trigonal PbHgZn2Te4 in P3m1, trigonal by HSE06 hybrid DFT => absorption edge at α = 10 μm⁻¹ 1.931 eV, spectral reflectance at 589 nm 29.60 %, 589 nm refractive index 3.214, optical extinction coefficient at a wavelength of 589 nm 0.709, 193 nm refractive index 1.698, optical extinction coefficient at a wavelength of 193 nm 2.032